r2SCAN+rVV10 run on clean ruthenium (0001) surface, tetrakis(ethylmethylamido)hafnium adsorbed on a full inhibitor layer of butanal (bound by butanal → C4H7O* + ½ H2; 3.8 per nm²), less one molecule per cell,, 1.57 nm² cell finished: d_min(H_molecule–Ru_surface) = 2.32 Å, height of the precursor Hf atom above the topmost heavy atom of the undisturbed layer = 1.8 Å, Bader charge of the adsorbate = 0.04 e
r2SCAN+rVV10 run on methylated amorphous SiO2 (a model of SiOCH), with 2.8 Si-CH3 and 1.4 OH per nm², carrying the product of C-H* + RuO4 → C-(RuO4·H)*, H2 adsorbed, 1.45 nm² cell (remark: one patch of a glass that a learned potential made; the slab may have a lower form) finished: d_min(H_molecule–Ru_surface) = 2.99 Å, Bader charge of the adsorbate = 0.01 e